Simulation summary

With rev-vdW-DF2, we obtain for the band of the bend of OH bonded to Si (mixed with the Si-O stretch of OH bonded to Si; motion of the slab's own bonds; the higher in wavenumber of 2 such; 2 modes per cell) at the reacting site before the step Al-O-H* + HfCl4 → Al-O-HfCl3* + HCl (earlier: AlMe3 monomer binds at O-H and loses Me as CH4, then H2O replaces the grafted group's Me with OH, releasing CH4 (twice)) on α-cristobalite SiO$_2$(101) surface with 4.9 single silanol groups per nm² (slab model with a cell area of 1.6 nm²) (remark: such values missed their lab check in r2SCAN+rVV10) a mean harmonic wavenumber weighted by IR intensity of 958 cm^-1.

Calculations on the band of the bend of GeH bonded to Ge and two Si (2 modes per cell) at the reacting site after the step BH3(g) → BH2* + H* (at two bonded surface atoms (bare Ge and bare Ge)) on otherwise H-terminated Si(110) (slab model with a cell area of 1.3 nm²) with rev-vdW-DF2 (remark: the product may have lower forms) yield a mean harmonic wavenumber weighted by IR intensity of 554 cm^-1.

With DFT (PBEsol), we obtain for the band of the O-H stretch of hydrogen-bonded OH bonded to two Al (the higher in wavenumber of 2 such; one mode per cell) at the reacting site before the step O-SiMe3* + Al2Me6 → O-Al2Me5* + SiMe4 (earlier: SiMe3(NMe2) binds at O-H and loses NMe2 as HNMe2) on hydroxyl-terminated α-Al$_2$O$_3$(0001) (15.3 μ-OH/nm²) (slab model with a cell area of 1.4 nm²) (remark: such values missed their lab check in r2SCAN+rVV10) an ω$_{harm}$ of 3674 cm^-1.

Calculations on the band of the antisymmetric C-H stretch of CH3 bonded to Mo and Si (2 modes per cell) at the reacting site before the step Cl* + SiMe3* → SiMe3Cl (earlier: SiMe3Cl dissociates at its bond to Cl) on Mo(110) with no preadsorbed species (slab model with a cell area of 1.1 nm²) with r2SCAN+rVV10 (remark: such values missed their lab check in r2SCAN+rVV10) yield a mean harmonic wavenumber weighted by IR intensity of 3103 cm^-1, an anharmonicity-corrected wavenumber (Morse model) of 2972 cm^-1 and an ω$_{harm}$ (D in place of H) of 2299 cm^-1.

With DFT (PBEsol), we obtain for the band of the bend of OH bonded to Ga and In (the lower in wavenumber of 2 such; one mode per cell) at the reacting site after the step O-H* + TiCl4 → O-TiCl3* + HCl on amorphous InGaZnO4 with 6.9 OH per nm² (1.2 nm² cell) (remark: such values missed their lab check in r2SCAN+rVV10; one small patch, and a learned potential made the glass; the product may have lower forms) an ω$_{harm}$ of 598 cm^-1.

With DFT (PBEsol), we obtain for the band of the antisymmetric C-H stretch of CH3 bonded to Ga (4 modes per cell) at the reacting site after the step GaMe3 → GaMe2* + Me* on Ir(111) with no preadsorbed species (slab model with a cell area of 1.0 nm²) (remark: such values missed their lab check in r2SCAN+rVV10; the product may have lower forms) a mean harmonic wavenumber weighted by IR intensity of 3053 cm^-1.

Calculations on C incorporated on the As sublattice in zinc-blende aluminum arsenide (charge -1, Td symmetry, local vibrational mode: the highest of 4, 3-fold degenerate) with PBEsol at r2SCAN's lattice yield a vibrational wavenumber in the harmonic approximation using a cell with 64 sites and a single k point of 608 cm^-1.

Calculations on the band of the antisymmetric deformation of CH3 bonded to N (4 modes per cell) at the reacting site after the step SiMe3(NMe2) → SiMe3* + NMe2* on clean β-Si$_3$N$_4$(0001) slab (slab model with a cell area of 1.5 nm²) with r2SCAN+rVV10 (remark: such values missed their lab check in r2SCAN+rVV10; the product may have lower forms) yield a mean harmonic wavenumber weighted by IR intensity of 1491 cm^-1 and an ω$_{harm}$ (D in place of H) of 1073 cm^-1.

Calculations on an Y–H defect pair (Y$_{\mathrm{Ti}}$–H$_{\mathrm{i}}$) in anatase (titanium dioxide) (charge 0, C1 but nearly Cs symmetry, local vibrational mode: the highest of 2, mainly a stretch of O-H) with r2SCAN meta-GGA yield a harmonic vibrational wavenumber of 3635 cm^-1, a harmonic wavenumber with deuterium substituted for the hydrogen atom of the defect of 2643 cm^-1 and a harmonic vibrational frequency with ¹⁸O substituted for ¹⁶O at an O site 0.97 Å from the defect H atom of 3624 cm^-1.

With r2SCAN meta-GGA, we obtain for an Al–F defect pair (Al$_{\mathrm{Ge}}$–F$_{\mathrm{i}}$) in diamond-cubic germanium (at the measured lattice, charge 0, C1 but nearly Cs symmetry, local vibrational mode: the 4th highest of 4) (remark: the cell may be too small) a harmonic vibrational wavenumber of 363 cm^-1.

Calculations on the band of the skeletal bend at Si bonded to three F and two Ru (mixed with the Ru-F stretch of F bonded to Ru and Si; the lower in wavenumber of 2 such; one mode per cell) at the reacting site before the step F* + SiF3* → SiF4 (earlier: SiF4 dissociates at its bond to F) on Ru(0001) with no preadsorbed species (slab model with a cell area of 1.0 nm²) with r2SCAN+rVV10 (remark: such values missed their lab check in r2SCAN+rVV10) yield an ω$_{harm}$ of 308 cm^-1.

With rev-vdW-DF2, we obtain for the band of the C-H stretch of CH3 bonded to N (the higher in wavenumber of 2 such; 2 modes per cell) at the reacting site before the step NMe2* + H* → HNMe2 (earlier: HNMe2 dissociates at a bond to H) on bare Rh(111) (1.0 nm² cell) (remark: such values missed their lab check in r2SCAN+rVV10) a mean harmonic wavenumber weighted by IR intensity of 2913 cm^-1.

Calculations on the band of the rock of CH3 bonded to Si (the highest in wavenumber of 3 such; 3 modes per cell) at the reacting site after the step SiMe3(NMe2) → SiMe3* + NMe2* on bare Cu(111) (0.9 nm² cell) with r2SCAN+rVV10 (remark: such values missed their lab check in r2SCAN+rVV10; the product may have lower forms) yield a mean harmonic wavenumber weighted by IR intensity of 831 cm^-1 and an ω$_{harm}$ (D in place of H) of 672 cm^-1.

Calculations on a B–N defect pair (B$_{\mathrm{Mg}}$–N$_{\mathrm{O}}$) in rock-salt magnesium oxide (charge 0, Cs symmetry, local vibrational mode: the 2nd highest of 4) with PBEsol at r2SCAN's lattice (remark: its lab check passed, but had no case like this) yield a harmonic vibrational wavenumber of 938 cm^-1.

Calculations on the band of the symmetric Mo-O stretch of O bonded to Hf and Mo (one mode per cell) at the reacting site after the step O-H* + O-MoO2Cl* → (O)2MoO2* + HCl (earlier: MoO2Cl2 binds at O-H and loses Cl as HCl) on hydroxylated ($\bar{1}$11) face of monoclinic-phase HfO$_2$ with singly coordinated OH at 2.3 nm⁻² and bridging OH at 2.3 nm⁻² (slab model with a cell area of 1.3 nm²) with r2SCAN+rVV10 (remark: such values missed their lab check in r2SCAN+rVV10; other bonds also changed, which the equation doesn't show; the product may have lower forms) yield an ω$_{harm}$ of 838 cm^-1 and an ω$_{harm}$ (D in place of H) of 838 cm^-1.

Calculations on the band of the bend of OH bonded to two La (mixed with the bend of OH bonded to three La; the 3rd highest in wavenumber of 3 such; one mode per cell) at the reacting site before the step O-H* + MoO2Cl2 → O-MoO2Cl* + HCl on hydroxylated hexagonal La2O3(0001), with 10.0 OH per nm² (1.2 nm² cell) with rev-vdW-DF2 (remark: such values missed their lab check in r2SCAN+rVV10; one of several forms of this termination) yield an ω$_{harm}$ of 458 cm^-1.

With r2SCAN meta-GGA, we obtain for F on Te's site next to a vacancy of Cd in zinc-blende CdTe in F-43m (charge +1, Cs symmetry, local vibrational mode: the highest of 2 found about its light atoms, an asymmetric Cd-F-Cd stretch) (remark: the structure may be metastable in r2SCAN) a harmonic vibrational wavenumber of 362 cm^-1 and a vibrational wavenumber in the harmonic approximation using a cell with 64 sites and a single k point of 363 cm^-1.